Simulation summary

Q: What does PBE+D3(BJ) give for Br substituting for S (next to 3 V) in WVS4 [P-6m2] (25% Br) (remark: doubtful)?
A: The electronic density of states near the Fermi level (within about 0.4 eV) is 0.116 states/eV per atom.

Task: estimate the MACE-MPA-0 (machine-learned potential) result for the (110) face of B2 ruthenium monosilicide (12.3 Å thick).
Answer: surface energy per unit area 1.68 J/m^2

Task: estimate the DFT (PBE) result for the (100) surface of monoclinic InGaO3 [C2/m] (6.3 Å film).
Answer: VBM depth below vacuum 6.75 eV

Task: estimate the DFT (PBEsol) result for TiMoN [Imma].
Answer: lattice parameter along the a axis 4.143 Å, lattice parameter b 4.254 Å, c 8.028 Å, ρ 7.409 g/cm3, average nearest-neighbour interatomic distance 2.024 Å and shortest interatomic distance 1.990 Å

Q: What does DFT (PBEsol) give for the (010) face of AuCu3Sn4 [#12] (4.2 Å thick)?
A: The surface energy per unit area is 0.88 J/m^2.

Task: estimate the DFT (PBEsol) result for a (100)-oriented slab of Al2O3 (aluminium oxide) (thickness ≈ 12 Å, Sc substituted for the outermost Al).
Answer: electron affinity χ 2.11 eV

Q: What does PET-OMAD-S+D3(BJ) (machine-learned potential) give for the (11-20) surface of MgZn2S2Se [P3m1] (7.8 Å film)?
A: The surface energy per unit area is 0.73 J/m^2.

Q: What does PET-OMat-S (machine-learned potential) give for a neutral I vacancy in TlI [I4/mmm] (under +1% of biaxial strain in the (001) plane, 32-atom cell, I-rich)?
A: The formation energy E_f is 1.90 eV.

Task: estimate the HSEsol result for a sheet of In2TeSe [Pmn21] (1 layer).
Answer: electron affinity χ 4.05 eV

Task: estimate the DFT (PBEsol) result for the (110) face of PtNiCu2 [#25] (4.2 Å thick).
Answer: workfunction 5.34 eV

Q: What does WC give for the (001) face of Fe2Si (diiron silicide) [#139] (4.4 Å thick) (remark: doubtful: it includes the strain energy of another functional's geometry)?
A: The surface energy per unit area is 3.05 J/m^2.

Task: estimate the DFT (r2SCAN) result for the (11-20) face of Al2NP [#156] (7.0 Å thick).
Answer: surface energy per unit area 0.44 J/m^2

Task: estimate the DFT (LDA) result for a 2D slab of BN (boron nitride) [#187] (2-layer slab).
Answer: energy of cleavage 0.16 J/m^2

Task: estimate the MACE-MPA-0 (machine-learned potential) result for FeSeS [Pmn21].
Answer: minimum optical phonon frequency ω_min at the Γ point (imaginary modes negative) 132.1 cm-1

Task: estimate the PBE+D3(BJ) result for SnGeSe3S [#6].
Answer: ρ 5.542 g/cm3, average nearest-neighbour interatomic distance 2.555 Å, lattice parameter along the a axis 5.883 Å, lattice parameter b 3.676 Å, c 6.379 Å and lattice angle β of the conventional cell 90.78 deg

Q: What does DFT (PBEsol) give for the (001) face of HfNbN2 [#59] (5.3 Å thick)?
A: The workfunction is 3.71 eV.

Task: estimate the DFT (PBEsol) result for a neutral Cd interstitial in Cd3S2Se [P3m1] (24-atom cell).
Answer: maximum site-projected spin moment 0.003 μB

Q: What does DFT (LDA) give for PtCo3 [Cmmm]?
A: The net magnetization is 1.33 μB per atom.

Q: What does DFT (r2SCAN) give for neutral antisite Sb on the S sublattice (next to 3 Mo and 1 Sb) in Mo6SbS8 [#148] (30 atoms/cell)?
A: The electronic density of states near the Fermi level (within about 0.4 eV) is 0.430 states/eV per atom.

Task: estimate the MACE-MPA-0 (machine-learned potential) result for the (100) surface of Sr2Pt2Cd [Immm] (6.8 Å film).
Answer: surface energy per unit area 0.71 J/m^2

Q: What does DFT (LDA) give for 1T-TiSSe?
A: The electronic density of states near the Fermi level (within about 0.2 eV) is 0.274 states/eV per atom and the mean Fermi velocity ⟨v_F⟩ is 3.930 10⁵ m/s.

Q: What does DFT (r2SCAN) give for In at the Ge position (site 9 of 9) in ordered Ge0.75Si0.25 [#8] (on 1 of 27 sublattice sites)?
A: The computed occupied-unoccupied gap is 0.000 eV.

Q: What does DFT (PBE) give for the (0001) face of Ti3Se4 [#176] (8.9 Å thick)?
A: The average nearest-neighbour interatomic distance is 2.501 Å, the film thickness (nucleus to nucleus) is 7.946 Å and the shortest interatomic distance is 2.432 Å.

Task: estimate the DFT (PBEsol) result for a (10-10)-oriented slab of MnBi (manganese bismuthide) (approximately 11 Å thick).
Answer: workfunction 4.31 eV

Task: estimate the HSE06@PBE result for the (11-20) face of InAl2N3 [#156] (6.5 Å thick).
Answer: electron affinity χ 3.92 eV

Task: estimate the DFT (PBEsol) result for Ca2N (calcium subnitride) [#166].
Answer: electronic density of states near the Fermi level (within about 0.2 eV) 0.301 states/eV per atom and mean Fermi velocity ⟨v_F⟩ 4.569 10⁵ m/s

Q: What does DFT (PBE) give for neutral antisite Ge on the Pb sublattice in PbSi2Ge3 [#156] (24 atoms/cell)?
A: The mean radial shift ⟨Δr⟩ of the defect's first neighbours (negative if inward) is -0.183 Å and the greatest distance moved by any host atom is 0.230 Å.

Q: What does hybrid DFT (HSE06) give for neutral antisite Al on the In sublattice in AlInO3 [#161] (40 atoms/cell)?
A: The computed largest gap near E_F is 4.264 eV and the computed occupied-unoccupied gap is 4.264 eV.

Task: estimate the DFT (LDA) result for the (110) face of ordered Hf0.5Ti0.5Se2 [#141] (6.2 Å thick) (remark: doubtful: it includes the strain energy of another functional's geometry).
Answer: surface energy per unit area 0.34 J/m^2

Task: estimate the PBE+D3 result for the (100) face of Te2Se [#5] (7.2 Å thick).
Answer: electron affinity χ 3.98 eV

Q: What does DFT (PBE) give for the (11-20) face of In3PSb2 [#156] (8.9 Å thick)?
A: The electron affinity χ is 3.66 eV.

Q: What does DFT (PBEsol) give for the (010) surface of Ta2O5 [Pmmn] (6.5 Å film)?
A: The electron affinity χ is 3.79 eV.
Measurements on Ta2O5 (phase not stated) find an electron affinity of 3.2 eV.